First-principles data

| formula | space group | case | theory | remark | result |
|---|---|---|---|---|---|
| AuIn2Mg3 | P4/mmm | - | r²SCAN+SOC | - | near-Fermi-level density of states (DOS, window half-width ≈ 0.2 eV) 0.318 states/eV per atom |
| Pb2Se5SnZn2 | I4/mmm | at 4 GPa | PBEsol | - | near-Fermi-level density of states (DOS, window half-width ≈ 0.2 eV) 0.174 states/eV per atom |
| Au2CaSi2 | I4/mmm | - | LDA | - | near-Fermi-level density of states (DOS, window half-width ≈ 0.2 eV) 0.281 states/eV per atom |
| Y4Hf3 | I4/mmm | +1% biaxial strain in the (001) plane | optB88-vdW | doubtful: the average over energy may be far from the value at the Fermi level itself, and can even change the other way | near-Fermi-level density of states (DOS, window half-width ≈ 0.2 eV) 1.675 states/eV per atom |
| HfPtCuIn | F-43m | - | PBEsol+SOC | - | near-Fermi-level density of states (DOS, window half-width ≈ 0.2 eV) 0.386 states/eV per atom; ⟨v_F⟩ 4.497 10⁵ m/s |
| Co2Fe5Ni | Cmm2 | -1% uniaxial strain along [100] | r²SCAN | - | near-Fermi-level density of states (DOS, window half-width ≈ 0.2 eV) 0.673 states/eV per atom; spin polarization around the Fermi energy -60.87 %; largest single-site spin moment (m_max) 2.725 μB |
| CPbY2 | P63/mmc | - | r²SCAN+SOC | - | near-Fermi-level density of states (DOS, window half-width ≈ 0.2 eV) 0.394 states/eV per atom |
| InLa2Te | Pmmm | - | SCAN+rVV10 | - | near-Fermi-level density of states (DOS, window half-width ≈ 0.2 eV) 0.785 states/eV per atom; ⟨v_F⟩ 3.552 10⁵ m/s; relative energy E_rel (reference: Cmcm structure) 83.92 meV/atom |
| AsLuPt5 | P4/mmm | - | PBEsol | - | near-Fermi-level density of states (DOS, window half-width ≈ 0.2 eV) 0.249 states/eV per atom; VRH shear modulus G 73.85 GPa; VRH Young's modulus 198.2 GPa; second-order elastic constant C11 290.3 GPa; second-order elastic constant C12 185.8 GPa; second-order elastic constant C13 156.2 GPa |
| Au2Bi2In | P21/m | - | TM | doubtful | near-Fermi-level density of states (DOS, window half-width ≈ 0.2 eV) 0.367 states/eV per atom |
| AlCo2NbRu2 | Imm2 | - | HSE06 | - | near-Fermi-level density of states (DOS, window half-width ≈ 0.2 eV) 0.455 states/eV per atom |
| RhNi2Cu2Al5 | P4mm | +0.5% biaxial strain in the (001) plane | r²SCAN+SOC | - | near-Fermi-level density of states (DOS, window half-width ≈ 0.2 eV) 0.342 states/eV per atom; ⟨σ_∥⟩ (tension positive) 0.865 GPa |